## CaCu2O4 (Pmna, orthorhombic), at 300 K
r2SCAN meta-GGA results
median group speed of heat-carrying modes in the direction of best heat conduction: 2.3 km/s
median relaxation time of heat-carrying phonons along the highest-κ direction: 9.2 ps

## TmN (Fm-3m)
r2SCAN meta-GGA results
avg. on-site spring constant k of Tm: 224 N/m
avg. on-site spring constant k of N: 163 N/m

## half-Heusler ZrRhSb
r2SCAN meta-GGA results
average LO phonon energy: 30 meV

## BaYSe2F (P4/mmm, tetragonal), holes in the valence band
HSE06+SOC results
Seebeck coefficient at 600 K and a carrier concentration of 1e+18 cm⁻³: 530 uV/K
Seebeck coefficient at 600 K and a carrier concentration of 1e+19 cm⁻³: 335 uV/K
Seebeck coefficient at 600 K and a carrier concentration of 1e+20 cm⁻³: 165 uV/K
Seebeck coefficient at 600 K and a carrier concentration of 1e+21 cm⁻³: 92 uV/K

## RbAsO2 (Pbcm, orthorhombic), at 300 K
r2SCAN meta-GGA results
grain-interior phonon thermal conductivity parallel to a at 100 nm grain size: 0.50 W/m-K
lattice thermal conductivity κ_L of an individual 100 nm crystallite along the b axis: 1.1 W/m-K
c-axis κ_ph within one 100 nm crystallite: 4.2 W/m-K

## VSbO5 (C2/c, monoclinic)
r2SCAN meta-GGA results
atomic volume: 14.4 Å^3/atom

## Li2UMo2O10 (P-1, triclinic)
r2SCAN meta-GGA results
high-frequency edge of the phonon DOS: 965 1/cm
highest zone-center longitudinal optical phonon frequency: 955 1/cm
average phonon frequency ⟨ω⟩: 370 1/cm
T_D derived from the average phonon frequency: 710 K
maximum phonon gap width Δω_max: 266 1/cm
E_ZPE: 68.8 meV atom⁻¹

## Ba2ZnF6 (I4/mmm, tetragonal), holes in the valence band
HSE06+SOC results
Seebeck coefficient at 900 K and a carrier concentration of 1e+18 cm⁻³: 847 uV/K
Seebeck coefficient at 900 K and a carrier concentration of 1e+19 cm⁻³: 648 uV/K
Seebeck coefficient at 900 K and a carrier concentration of 1e+20 cm⁻³: 450 uV/K
Seebeck coefficient at 900 K and a carrier concentration of 1e+21 cm⁻³: 248 uV/K

## K2Cd(N3)4 (C2/m, monoclinic), holes in the valence band
HSE06+SOC results
maximum S²σ/τ at room temperature: 15 ×10¹⁰ W/(m K² s)
maximum S²σ/τ at 600 K: 23 ×10¹⁰ W/(m K² s)
maximum S²σ/τ at 900 K: 26 ×10¹⁰ W/(m K² s)

## MnGe2F6 (P21/c, monoclinic)
r2SCAN+U results
centroid of the Mn-projected phonon DOS: 194 1/cm
centroid of the Ge-projected phonon DOS: 178 1/cm
centroid of the F-projected phonon DOS: 262 1/cm

## Gd4Ga2O9 (P21/c, monoclinic), at 600 K
r2SCAN meta-GGA results
ω at 50% κ_ph accumulation: 34 1/cm
ω at 90% κ_ph accumulation: 103 1/cm

## LaAgSnSe3 (P21/m, monoclinic)
r2SCAN+rVV10 results
centroid of the Ag-projected phonon DOS: 83 1/cm
centroid of the La-projected phonon DOS: 102 1/cm
centroid of the Sn-projected phonon DOS: 81 1/cm
centroid of the Se-projected phonon DOS: 121 1/cm

## Sr2ZnS3 (Pnma, orthorhombic)
r2SCAN meta-GGA results
CBM shift per unit temperature at room temperature excluding lattice expansion: -0.19 meV/K
CBM ZPR (fixed lattice): -66 meV
conduction band edge shift at room temperature (fixed lattice): -101 meV

## CaPdPt2O6 (Cmmm, orthorhombic), at 300 K
r2SCAN meta-GGA results
50% thermal conductivity accumulation frequency at 100 nm grain size: 115 1/cm
90% thermal conductivity accumulation frequency at 100 nm grain size: 244 1/cm

## RbAgSe4 (P212121, orthorhombic)
r2SCAN+rVV10 results
Rb rms displacement from equilibrium along a, ⟨u_a²⟩^(1/2), at 298 K: 0.171 Å
square root of the b-axis mean-square displacement of Rb at 298 K: 0.182 Å
rms thermal displacement of Rb atoms parallel to c at 298 K: 0.157 Å
Ag rms displacement from equilibrium along a, ⟨u_a²⟩^(1/2), at 298 K: 0.135 Å
square root of the b-axis mean-square displacement of Ag at 298 K: 0.174 Å
rms thermal displacement of Ag atoms parallel to c at 298 K: 0.188 Å

## Bi2Ge3Te6 (R3m, rhombohedral), at 300 K
r2SCAN+rVV10 results
size of cubic forces relative to harmonic forces in per cent for classical thermal motion: 21
percentage contribution of four-phonon processes to the scattering of heat-carrying phonons: 12
percentage of lattice thermal conductivity from wave-like tunnelling: 9